DFT results

## Ag2CuIn in P4/mmm
PET-OMAD-S (machine-learned potential) results
VRH shear modulus G: 25.63 GPa
modulus of elasticity (Hill average): 70.97 GPa
elastic tensor component C11: 116.9 GPa
elastic tensor component C12: 98.42 GPa
elastic tensor component C13: 91.01 GPa
elastic tensor component C33: 128.5 GPa

## WCo4Al3 in I4/mmm
SevenNet-l3i5 (machine-learned potential) results
VRH shear modulus G: 37.22 GPa
modulus of elasticity (Hill average): 105.2 GPa
elastic tensor component C11: 295.4 GPa
elastic tensor component C12: 123.2 GPa
elastic tensor component C13: 196.0 GPa
elastic tensor component C33: 201.2 GPa

## La3YAl4S12 in Pm
MACE-MPA-0 (machine-learned potential) results
VRH shear modulus G: 32.80 GPa
modulus of elasticity (Hill average): 86.16 GPa
isotropic Poisson ratio (VRH): 0.314
polycrystalline longitudinal elastic wave velocity v_l: 5.458 km s⁻¹
polycrystalline transverse sound velocity: 2.844 km s⁻¹
Debye temperature Θ_D from the average sound velocity: 346.5 K

## Sc2S2Se in Immm
PET-OMat-S+D3(BJ) (machine-learned potential) results
VRH shear modulus G: 33.65 GPa
modulus of elasticity (Hill average): 84.07 GPa
isotropic Poisson ratio (VRH): 0.249
polycrystalline longitudinal elastic wave velocity v_l: 5.336 km s⁻¹
polycrystalline transverse sound velocity: 3.084 km s⁻¹
Debye temperature Θ_D from the average sound velocity: 364.5 K

## Pt7Zn in Fm-3m
GFN1-xTB (tight binding) results
VRH shear modulus G: 16.06 GPa
modulus of elasticity (Hill average): 46.74 GPa
elastic tensor component C11: 213.2 GPa
elastic tensor component C12: 157.3 GPa
elastic tensor component C44: 10.88 GPa
isotropic Poisson ratio (VRH): 0.456

## In2Ga2AsSb3 in Pmm2
SevenNet-0 (machine-learned potential) results
VRH shear modulus G: 14.76 GPa
modulus of elasticity (Hill average): 39.40 GPa
isotropic Poisson ratio (VRH): 0.335
hardness (Vickers, empirical estimate): 2.229 GPa
polycrystalline longitudinal elastic wave velocity v_l: 3.337 km s⁻¹
polycrystalline transverse sound velocity: 1.663 km s⁻¹

## CdPdNiIn in F-43m
SevenNet-l3i5 (machine-learned potential) results
VRH shear modulus G: 11.99 GPa
modulus of elasticity (Hill average): 34.84 GPa
elastic tensor component C11: 122.7 GPa
elastic tensor component C12: 122.3 GPa
elastic tensor component C44: 39.04 GPa
isotropic Poisson ratio (VRH): 0.453

## FrRbK2OI2 in I4mm
DFT (PBEsol) results
VRH shear modulus G: 5.27 GPa
modulus of elasticity (Hill average): 13.88 GPa
elastic tensor component C11: 27.58 GPa
elastic tensor component C12: 11.28 GPa
elastic tensor component C13: 4.74 GPa

## AgMgSbO4 in I-4
DFT (PBEsol) results
VRH shear modulus G: 9.68 GPa
modulus of elasticity (Hill average): 27.38 GPa
elastic tensor component C11: 61.07 GPa
elastic tensor component C12: 47.48 GPa
elastic tensor component C13: 50.29 GPa

## W2Nb3C5 in P-6m2
MACE-MPA-0 (machine-learned potential) results
VRH shear modulus G: 136.2 GPa
modulus of elasticity (Hill average): 363.0 GPa
elastic tensor component C11: 544.2 GPa
elastic tensor component C12: 239.7 GPa
elastic tensor component C13: 254.4 GPa
elastic tensor component C33: 692.3 GPa

## CoFe3Cu in P2/m
EAM (force field) results
VRH shear modulus G: 35.28 GPa
modulus of elasticity (Hill average): 97.18 GPa
highest zone-center phonon frequency of the computed cell: 284.9 cm⁻¹
isotropic Poisson ratio (VRH): 0.377
polycrystalline longitudinal elastic wave velocity v_l: 4.657 km s⁻¹
polycrystalline transverse sound velocity: 2.068 km s⁻¹

## Ca2MgO3 in P-3m1
rigid-ion Morse (force field) results
VRH shear modulus G: 63.55 GPa
modulus of elasticity (Hill average): 164.0 GPa
elastic tensor component C11: 193.6 GPa
elastic tensor component C12: 96.63 GPa
elastic tensor component C13: 93.16 GPa
elastic tensor component C33: 223.0 GPa

## ScCd2BiO6 in R3
SevenNet-0 (machine-learned potential) results
VRH shear modulus G: 52.37 GPa
modulus of elasticity (Hill average): 138.8 GPa
elastic tensor component C11: 225.8 GPa
elastic tensor component C12: 121.1 GPa
elastic tensor component C13: 92.26 GPa
elastic tensor component C33: 157.6 GPa

## SrRuZn in P-6m2
PET-OMat-S (machine-learned potential) results
VRH shear modulus G: 21.51 GPa
modulus of elasticity (Hill average): 57.29 GPa
elastic tensor component C11: 106.7 GPa
elastic tensor component C12: 69.74 GPa
elastic tensor component C13: 37.04 GPa
elastic tensor component C33: 56.93 GPa

## Ti2Pt2InSb in I-42d
PET-OMat-S (machine-learned potential) results
VRH shear modulus G: 51.56 GPa
modulus of elasticity (Hill average): 136.6 GPa
elastic tensor component C11: 183.2 GPa
elastic tensor component C12: 103.6 GPa
elastic tensor component C13: 102.2 GPa
elastic tensor component C33: 182.4 GPa

## TaTi3CN3 in P4mm
PET-OMat-S (machine-learned potential) results
VRH shear modulus G: 163.2 GPa
modulus of elasticity (Hill average): 408.6 GPa
elastic tensor component C11: 490.8 GPa
elastic tensor component C12: 207.2 GPa
elastic tensor component C13: 134.5 GPa
elastic tensor component C33: 532.2 GPa